Simulation summary

PtNi3GeSi3 [Pm], uniaxial [100] strain of +1.5% | DFT (LDA) (remark: doubtful) | strain energy per atom 1.759 meV atom⁻¹
SnSi3 [R3m], biaxially strained by +1.5% in the (0001) plane | GFN1-xTB (tight binding) | strain energy per atom 4.571 meV atom⁻¹ | avg. in-plane stress (+ = tension) 2.008 GPa